Br2Cl3F3 (space group Cm), biaxially strained by +2.25% in the (001) plane by PBE+D3(BJ) (remark: doubtful) => conduction-band effective mass 1.68 m₀
Rb2TaNbO6 (space group Fm-3m), on the lattice of K2TaNbO6 by PBEsol (remark: doubtful) => m_h* (harmonic average over directions) 1.373 m₀
Ba2PbSnO6 (space group P4/mmm), biaxially strained by -1% in the (001) plane by PBEsol => volume per atom 15 Å^3/atom
TaNb3V4O20 (space group Pm) by PBE+U => cell parameter a 7.089 Å, unit-cell edge length b 5.638 Å, lattice parameter c 12.10 Å, conventional unit-cell parameter β 90.10 °